Computed values

crystal, space group, case, theory, remark, result
ordered Ge₀.₂₅Si₀.₇₅, P4̄m2, "nickel atom occupying a germanium lattice site (NiGe), chemically ordered alloy", HSE06, this method missed its lab check on levels, "ZPL (h⁺ capture at q = -1) 0.62 eV; reorganization energy for hole capture by the q = -1 defect 0.16 eV; average phonon energy for hole capture in charge state -1 31 meV; lower bound on the HR factor for hole capture at charge -1 5.2; classical hole capture barrier from the configuration coordinate diagram (initial charge -1) 0.33 eV; free-to-bound emission peak (radiative hole capture, initial q = -1) 0.46 eV"
cubic scandia, Ia3̄, chlorine atom occupying an oxygen lattice site (ClO), DD-RSH-CAM, this method missed its lab check on levels, "ZPL (h⁺ capture at q = 0) 6.03 eV; reorganization energy for hole capture by the q = 0 defect 1.24 eV; average phonon energy for hole capture in charge state 0 64 meV; lower bound on the HR factor for hole capture at charge 0 19.4; classical hole capture barrier from the configuration coordinate diagram (initial charge 0) 4.65 eV; free-to-bound emission peak (radiative hole capture, initial q = 0) 4.79 eV"
beta-silicon nitride, P6₃/m, gold atom occupying a silicon lattice site (AuSi), DD-RSH-CAM, -, ZPL of the conduction-band-to-defect transition (initial charge state -1) 4.01 eV; relaxation energy for electron capture in charge state -1 0.72 eV; average vibrational quantum for electron capture by a centre of charge -1 97 meV; classical barrier height Eb for radiationless electron capture at defect charge -1 3.75 eV; vertical emission energy for radiative electron capture by the -1 state 3.29 eV; emission FWHM at 300 K for electron capture in charge state -1 0.64 eV
Ta3N5, Cmcm, "W on Ta's site, on the 8f site with 6 N neighbours at a mean 2.09 Å", r2SCAN with HSE06 band edges, -, ZPL (h⁺ capture at q = 0) 2.12 eV; reorganization energy for hole capture by the q = 0 defect 0.31 eV; average phonon energy for hole capture in charge state 0 77 meV; lower bound on the HR factor for hole capture at charge 0 4.1; classical hole capture barrier from the configuration coordinate diagram (initial charge 0) 2.62 eV; emission linewidth at 300 K for hole capture by the 0 charge state 0.38 eV
4H-SiC, P63mc, "Gd on C's site, on the 2a site with 4 Si neighbours at a mean 1.89 Å", r2SCAN with HSE06 band edges, a charge may not be stable; this method missed its lab check on levels, ZPL (h⁺ capture at q = -1) 2.61 eV; reorganization energy for hole capture by the q = -1 defect 0.23 eV; average phonon energy for hole capture in charge state -1 76 meV; lower bound on the HR factor for hole capture at charge -1 3.0; classical hole capture barrier from the configuration coordinate diagram (initial charge -1) 6.24 eV; emission linewidth at 300 K for hole capture by the -1 charge state 0.33 eV
2H-molybdenum disulphide, P6₃/mmc, lanthanum atom occupying a molybdenum lattice site (LaMo), HSE06, the carriers may be the host's own; not converged with the cell's size; not checked against measurements, ZPL of the conduction-band-to-defect transition (initial charge state 0) 1.14 eV; relaxation energy for electron capture in charge state 0 0.02 eV; vertical emission energy for radiative electron capture by the 0 state 1.12 eV; emission FWHM at 300 K for electron capture in charge state 0 0.08 eV
monoclinic HfO2, P21/c, interstitial Ta, r2SCAN with HSE06 band edges, a lower state may be missing; an unsure finite-size correction, ZPL (h⁺ capture at q = +3) 2.98 eV; reorganization energy for hole capture by the q = +3 defect 1.04 eV; average phonon energy for hole capture in charge state +3 59 meV; lower bound on the HR factor for hole capture at charge +3 17.7; classical hole capture barrier from the configuration coordinate diagram (initial charge +3) 0.90 eV; emission linewidth at 300 K for hole capture by the +3 charge state 0.65 eV
alpha-beryllia, -, ruthenium interstitial (Ruᵢ), r2SCAN with HSE06 band edges, a lower state may be missing; an unsure finite-size correction, ZPL (h⁺ capture at q = +1) 5.37 eV; reorganization energy for hole capture by the q = +1 defect 1.66 eV; average phonon energy for hole capture in charge state +1 93 meV; lower bound on the HR factor for hole capture at charge +1 17.9; classical hole capture barrier from the configuration coordinate diagram (initial charge +1) 2.07 eV; emission linewidth at 300 K for hole capture by the +1 charge state 0.95 eV
ferroelectric LiTaO3, R3c, H on O's site, DD-RSH-CAM, this method missed its lab check on levels, "ZPL (h⁺ capture at q = 0) 5.72 eV; reorganization energy for hole capture by the q = 0 defect 1.11 eV; average phonon energy for hole capture in charge state 0 93 meV; lower bound on the HR factor for hole capture at charge 0 12.0; classical hole capture barrier from the configuration coordinate diagram (initial charge 0) 4.77 eV; free-to-bound emission peak (radiative hole capture, initial q = 0) 4.61 eV"
sinoite (disilicon dinitride oxide), -, silver interstitial (Agᵢ), r2SCAN with HSE06 band edges, a lower state may be missing; the carriers may be the host's own, ZPL (h⁺ capture at q = -1) 4.95 eV; reorganization energy for hole capture by the q = -1 defect 1.81 eV; average phonon energy for hole capture in charge state -1 55 meV; classical hole capture barrier from the configuration coordinate diagram (initial charge -1) 1.36 eV; emission linewidth at 300 K for hole capture by the -1 charge state 0.84 eV
YAG (yttrium aluminum garnet), -, indium atom occupying an yttrium lattice site (InY), r2SCAN with HSE06 band edges + a polaron self-interaction correction, -, ZPL of the conduction-band-to-defect transition (initial charge state +1) 5.31 eV; relaxation energy for electron capture in charge state +1 1.48 eV; average vibrational quantum for electron capture by a centre of charge +1 63 meV; lower-bound Huang-Rhys factor for capture of an electron by the defect with charge +1 23.4; classical barrier height Eb for radiationless electron capture at defect charge +1 2.47 eV; emission FWHM at 300 K for electron capture in charge state +1 0.79 eV
magnesium aluminum oxide spinel, -, iron atom occupying a magnesium lattice site (FeMg), r2SCAN with HSE06 band edges, this method missed its lab check on levels, ZPL (h⁺ capture at q = 0) 3.78 eV; reorganization energy for hole capture by the q = 0 defect 1.10 eV; average phonon energy for hole capture in charge state 0 85 meV; lower bound on the HR factor for hole capture at charge 0 13.0; classical hole capture barrier from the configuration coordinate diagram (initial charge 0) 1.65 eV; emission linewidth at 300 K for hole capture by the 0 charge state 0.74 eV
Pb₂ZrTiO₆ (PZT 50/50), R3m, nickel interstitial (Niᵢ), DD-RSH-CAM, a lower state may be missing; this method missed its lab check on levels, "ZPL (h⁺ capture at q = +1) 3.47 eV; reorganization energy for hole capture by the q = +1 defect 0.76 eV; average phonon energy for hole capture in charge state +1 52 meV; classical hole capture barrier from the configuration coordinate diagram (initial charge +1) 2.43 eV; free-to-bound emission peak (radiative hole capture, initial q = +1) 2.71 eV; emission linewidth at 300 K for hole capture by the +1 charge state 0.54 eV"
HfZrO4, Cmmm, La on Hf's site, HSE06, a lower state may be missing; a charge may not be stable; not checked against measurements, ZPL of the conduction-band-to-defect transition (initial charge state 0) 4.92 eV; relaxation energy for electron capture in charge state 0 1.41 eV; average vibrational quantum for electron capture by a centre of charge 0 48 meV; lower-bound Huang-Rhys factor for capture of an electron by the defect with charge 0 29.1; classical barrier height Eb for radiationless electron capture at defect charge 0 2.19 eV; vertical emission energy for radiative electron capture by the 0 state 3.51 eV
cristobalite-like germanium diselenide, I4̄2d, antimony atom occupying a selenium lattice site (SbSe), DD-RSH-CAM, this method missed its lab check on levels, "ZPL (h⁺ capture at q = -1) 1.89 eV; reorganization energy for hole capture by the q = -1 defect 0.23 eV; average phonon energy for hole capture in charge state -1 26 meV; lower bound on the HR factor for hole capture at charge -1 9.0; classical hole capture barrier from the configuration coordinate diagram (initial charge -1) 2.95 eV; free-to-bound emission peak (radiative hole capture, initial q = -1) 1.66 eV"
wurtzite aluminum nitride, P6₃mc, argon interstitial (Arᵢ), DD-RSH-CAM, the carriers may be the host's own; a lower state may be missing; not converged with the cell's size; this method missed its lab check on levels, ZPL of the conduction-band-to-defect transition (initial charge state +1) 4.10 eV; relaxation energy for electron capture in charge state +1 1.28 eV; average vibrational quantum for electron capture by a centre of charge +1 86 meV; lower-bound Huang-Rhys factor for capture of an electron by the defect with charge +1 14.9; classical barrier height Eb for radiationless electron capture at defect charge +1 1.54 eV; vertical emission energy for radiative electron capture by the +1 state 2.81 eV
α-aluminum oxide, R3̄c, arsenic interstitial (Asᵢ), r2SCAN with HSE06 band edges, a lower state may be missing; the guest may have taken a host atom's site, ZPL (h⁺ capture at q = -3) 5.69 eV; reorganization energy for hole capture by the q = -3 defect 1.07 eV; average phonon energy for hole capture in charge state -3 81 meV; lower bound on the HR factor for hole capture at charge -3 13.3; classical hole capture barrier from the configuration coordinate diagram (initial charge -3) 4.97 eV; emission linewidth at 300 K for hole capture by the -3 charge state 0.72 eV
Al₇BN₈, Cm, "antimony atom occupying an aluminum lattice site (SbAl), ordered alloy, Wyckoff position 4b, coordinated by 4 N at an average distance of 1.90 Å", HSE06, a charge may not be stable, "ZPL (h⁺ capture at q = +1) 2.76 eV; reorganization energy for hole capture by the q = +1 defect 1.35 eV; average phonon energy for hole capture in charge state +1 70 meV; lower bound on the HR factor for hole capture at charge +1 19.3; classical hole capture barrier from the configuration coordinate diagram (initial charge +1) 0.37 eV; free-to-bound emission peak (radiative hole capture, initial q = +1) 1.41 eV"
tellurium-I, -, phosphorus interstitial (Pᵢ), HSE06, an unsure finite-size correction; a lower state may be missing; a charge may not be stable; this method missed its lab check on levels, ZPL of the conduction-band-to-defect transition (initial charge state 0) 0.38 eV; relaxation energy for electron capture in charge state 0 0.22 eV; average vibrational quantum for electron capture by a centre of charge 0 10 meV; lower-bound Huang-Rhys factor for capture of an electron by the defect with charge 0 21.2; classical barrier height Eb for radiationless electron capture at defect charge 0 0.03 eV
B-Nb2O5, C2/c, Ru on Nb's site, DD-RSH-CAM, -, "ZPL (h⁺ capture at q = -1) 2.78 eV; reorganization energy for hole capture by the q = -1 defect 0.81 eV; average phonon energy for hole capture in charge state -1 89 meV; lower bound on the HR factor for hole capture at charge -1 9.1; classical hole capture barrier from the configuration coordinate diagram (initial charge -1) 1.20 eV; free-to-bound emission peak (radiative hole capture, initial q = -1) 1.97 eV"
cubic indium(III) arsenide, F4̄3m, iron atom occupying an indium lattice site (FeIn), DD-RSH-CAM, this method missed its lab check on levels, ZPL (h⁺ capture at q = -1) 0.27 eV; reorganization energy for hole capture by the q = -1 defect 0.12 eV; average phonon energy for hole capture in charge state -1 23 meV; lower bound on the HR factor for hole capture at charge -1 5.2; classical hole capture barrier from the configuration coordinate diagram (initial charge -1) 0.04 eV
m-zirconium dioxide, -, barium atom occupying a zirconium lattice site (BaZr), HSE06, a charge may not be stable, ZPL of the conduction-band-to-defect transition (initial charge state -1) 3.79 eV; relaxation energy for electron capture in charge state -1 1.54 eV; average vibrational quantum for electron capture by a centre of charge -1 73 meV; lower-bound Huang-Rhys factor for capture of an electron by the defect with charge -1 21.1; classical barrier height Eb for radiationless electron capture at defect charge -1 0.83 eV; vertical emission energy for radiative electron capture by the -1 state 2.26 eV
ZrSiO₄ (zirconium orthosilicate), I4₁/amd, arsenic atom occupying an oxygen lattice site (AsO), HSE06, not checked against measurements, "ZPL (h⁺ capture at q = -1) 4.16 eV; reorganization energy for hole capture by the q = -1 defect 0.96 eV; average phonon energy for hole capture in charge state -1 67 meV; lower bound on the HR factor for hole capture at charge -1 14.3; classical hole capture barrier from the configuration coordinate diagram (initial charge -1) 2.67 eV; free-to-bound emission peak (radiative hole capture, initial q = -1) 3.20 eV"
bixbyite yttria, -, "tin atom occupying an yttrium lattice site (SnY), Wyckoff 8a site, 6-fold coordinated by O, mean neighbour distance 2.28 Å", r2SCAN with HSE06 band edges, this method missed its lab check on levels, ZPL (h⁺ capture at q = -1) 3.62 eV; reorganization energy for hole capture by the q = -1 defect 1.27 eV; average phonon energy for hole capture in charge state -1 48 meV; lower bound on the HR factor for hole capture at charge -1 26.5; classical hole capture barrier from the configuration coordinate diagram (initial charge -1) 1.08 eV; emission linewidth at 300 K for hole capture by the -1 charge state 0.68 eV